Calculated properties

Calculations on trimethylindium adsorbed on a full inhibitor layer of aniline (bound by aniline + OH* → C6H6N* + H2O; 4.2 per nm²), less one molecule per cell, on a-HfO<sub>2</sub> slab with 6.7 surface OH per nm² (in-plane cell area 1.19 nm²) with rev-vdW-DF2//r2SCAN+rVV10 (remark: not checked against measurements; one patch of a glass that a learned potential made) yield an E<sub>ads</sub> of the molecule (negative = bound) of -0.62 eV.